Formula	System	Method	Remark	Result
P63mc phase of ZnO incorporating 2.6×10²¹ Ge atoms per cm³ in place of 6.25% of its Zn atoms	neutral dopants arranged periodically, fixed undoped r2SCAN cell, without spin-orbit interaction	r²SCAN	not checked against measurements	computed undoped host band gap 1.232 eV; computed lowest unoccupied minus highest occupied band energy in the doped supercell over the k-point set 1.178 eV
bulk SiGe (F-43m) in which 0.926% of the silicon sites are occupied by phosphorus (impurity density 2.2×10²⁰ cm⁻³)	ordered alloy, periodic dopants in charge state q = 0, undoped lattice parameters from r2SCAN, w/o SOC	r²SCAN	not checked against measurements	computed undoped host band gap 0.774 eV
InGaZnO4 (space group R3m) doped with 3.1×10²¹ cm⁻³ Tl on 25% of the Ga sites	Ga/Zn layer-ordered crystal, periodic neutral dopants, pristine r2SCAN cell, no SOC	r²SCAN	not checked against measurements	computed undoped host band gap 1.748 eV; computed lowest unoccupied minus highest occupied band energy in the doped supercell over the k-point set 1.391 eV
InAs (F-43m) with Si on 3.7% of the In sites (6.6×10²⁰ cm⁻³)	periodic array of neutral dopants, at the undoped r2SCAN+rVV10 lattice, no spin-orbit coupling	LAK on r2SCAN geometries	not checked against measurements	computed undoped host band gap 0.587 eV
4H-SiC (P63mc) with N on 2.08% of the Si sites (1.0×10²¹ cm⁻³)	periodic array of neutral dopants, site beside 4 C (hexagonal), at the undoped r2SCAN lattice, site symmetry 3m, no spin-orbit coupling	HSE06 on r2SCAN geometries	not checked against measurements	computed undoped host band gap 3.136 eV
Ge (Fd-3m) with Te on 3.12% of the Ge sites (1.4×10²¹ cm⁻³)	periodic array of neutral dopants, at the undoped r2SCAN lattice, no spin-orbit coupling, conduction band edge taken at L	HSE06 on r2SCAN geometries	not checked against measurements; the band edge that is followed isn't the host's outermost in this method	computed undoped host band gap 0.733 eV
arsenic-doped germanium (Fd-3m) with a substitutional dopant concentration of 6.8×10²⁰ cm⁻³ (1.56 at.%)	neutral dopants arranged periodically, fixed undoped r2SCAN cell, without spin-orbit interaction, Ec evaluated at L	HSE06 on r2SCAN geometries	not checked against measurements; the band edge that is followed isn't the host's outermost in this method	computed undoped host band gap 0.734 eV
In2O3 (Ia-3) with Y on 3.12% of the In sites (9.5×10²⁰ cm⁻³)	periodic array of neutral dopants, site beside 6 O, at the undoped r2SCAN lattice, site symmetry 2, no spin-orbit coupling	LAK on r2SCAN geometries	not checked against measurements	computed undoped host band gap 1.913 eV
bulk SiGe (F-43m) in which 3.7% of the germanium sites are occupied by tin (impurity density 8.7×10²⁰ cm⁻³)	ordered alloy, periodic dopants in charge state q = 0, undoped lattice parameters from r2SCAN, w/o SOC	TASK on r2SCAN geometries	not checked against measurements	computed undoped host band gap 1.105 eV; computed lowest unoccupied minus highest occupied band energy in the doped supercell over the k-point set 1.066 eV
Si3Ge (P-4m2) with Ga on 3.12% of the Ge sites (3.8×10²⁰ cm⁻³)	ordered alloy, periodic array of neutral dopants, at the undoped r2SCAN lattice, no spin-orbit coupling	LAK on r2SCAN geometries	not checked against measurements	computed undoped host band gap 0.928 eV
bulk SiGe (F-43m) in which 0.926% of the silicon sites are occupied by bismuth (impurity density 2.2×10²⁰ cm⁻³)	ordered alloy, periodic dopants in charge state q = 0, undoped lattice parameters from r2SCAN, w/o SOC	LAK on r2SCAN geometries	not checked against measurements	computed undoped host band gap 1.112 eV
bulk GaAs (F-43m) in which 1.56% of the arsenic sites are occupied by sulfur (impurity density 3.4×10²⁰ cm⁻³)	neutral dopants arranged periodically, fixed undoped r2SCAN cell, without spin-orbit interaction	r²SCAN	not checked against measurements	computed undoped host band gap 0.925 eV